With r2SCAN meta-GGA, we obtain for Na2SbPN4 in I-4, tetragonal (remark: doubtful: it includes the strain energy of another functional's geometry) an enthalpy of mixing ΔH_mix from the I-42d end members NaPN2 and NaSbN2 of 13.40 meV/atom.